compound; space group; case; functional; remark; result
L12 ScIr3; -; -; DFT-r2SCAN; not checked against measurements; "open-sheet share of the Fermi surface area 46 %; contribution of closed hole sheets to the total Fermi surface area 46 %; relative Fermi surface area of closed electron-like pockets 8 %"
aqueous cleavage of the Si-O bond of Si(OH)2-O in the ring Si(OH)2O(Si(OH)2O)3 (a cluster model of SiO2) by HF; -; associative pathway, 3 additional explicit waters, etchant concentration 1 mol/L; PBE0-D3(BJ)/SMD//B3LYP-D4; "this method missed its lab check; the change with temperature is unreliable"; log10 of the per-bond transition state theory rate in s⁻¹ at 80 °C in 1 M etchant 3.2
reaction Al(CH3CH(CH2)CH3)2(acac)* → Al(CH3CH(CH2)CH3)(acac)* + CH3CH(CH2)CH3* on Al-terminated θ-CuAl2(001); -; acac: acetylacetonate; r2SCAN+rVV10//rev-vdW-DF2; this method puts whole depositions too far uphill; surface reaction energy ΔE, each adsorbate in its own cell -0.40 eV
SiO2-covered Si(001) (model #2); -; "Si atom (bonded to 1 O at 1.69 Å and 3 Si at 2.36 to 2.42 Å; 2.8 Å from the defect's centre; 2.6 Å into the Si from the interface) at a regular Si-Si bond with added Cl (charge -1; 1.1 Å into the Si from the interface) in a stack"; r2SCAN ΔSCF on HSE06 geometries; "atoms' shifts narrowly missed their lab check; one small model of the interface; the passivant doesn't stay bonded at the defect; the frozen core made Si's shifts 12% too large in test molecules"; ΔBE(Si 2p) vs. the interior mean of defect-free Si 0.65 eV
rutile SnO2; -; carbon substituting for oxygen, charge -1, spin 1/2, about C2v symmetry, nucleus: C with 3 Sn at 2.06 to 2.08 Å, part of the defect and with the most spin; r2SCAN on HSE06 geometries; -; atomic spin population (Voronoi partitioning) 0.885 electrons
amorphous oxide with a metal composition of In:Ga:Zn = 3:2:1; -; "O atom (bonded to 2 In and 2 Ga; 3.45 Å from the defect) at an O vacancy (charge +2; the missing O was bonded to 2 In and 1 Zn; nearest metals In at 2.3 Å, In at 2.6 Å, Zn at 2.8 Å, Ga at 2.9 Å and Ga at 3.4 Å)"; HSE06 on r2SCAN geometries; "such values missed their lab check; a learned potential made the glass"; ¹⁷O QCC (C_Q) -3.17 MHz
a-SiO2 with an OH site density of 4.1 sites/nm²; -; "reaction O-H* + MoCl5 → O-MoCl4* + HCl at a full inhibitor layer of acetic acid (bound by AcOH + OH* → C2H3O2* + H2O; 3.4 per nm²), less one molecule per cell,, surface cell area 1.45 nm²"; r2SCAN+rVV10; "one patch of a glass that a learned potential made; the slab has a lower form"; "transition-state Bader charge of the reacting O atom -1.41 e; transition-state Bader charge of the reacting H atom 0.49 e; transition-state Bader charge of the reacting Mo atom 2.19 e; transition-state Bader charge of the reacting Cl atom -0.48 e"
TaAl3; I4/mmm; D022 structure, in tension along [001], other stresses relaxed; DFT-r2SCAN; past the first instability in r2SCAN; "elastic strain energy per atom under a tensile strain of 17.5% 313.6 meV atom⁻¹; elastic strain energy per atom under a tensile strain of 20% 388.6 meV atom⁻¹; elastic strain energy per atom under a tensile strain of 22.5% 465.7 meV atom⁻¹; elastic strain energy per atom under a tensile strain of 25% 543.7 meV atom⁻¹; elastic strain energy per atom under a tensile strain of 27.5% 621.5 meV atom⁻¹; elastic strain energy per atom under a tensile strain of 30% 698.0 meV atom⁻¹"